Crystal, Symmetry, Case, Theory, Remark, Y 3d BE shift referenced to the same crystallographic site in the pristine host [eV], Y 3d core-level binding energy shift relative to the average over Y sites in the perfect crystal [eV]
cubic yttrium oxide, Ia-3, "germanium–vacancy defect pair (Ge_Y–V_O), charge +1, on the Y site with 6 O at 2.25 to 2.33 Å, atom: Y with 5 O at 2.19 to 2.28 Å, 2.4 Å from the defect", PBEsol ΔSCF on r2SCAN geometries, "such values missed their lab check, which had only other elements", 0.44, 0.41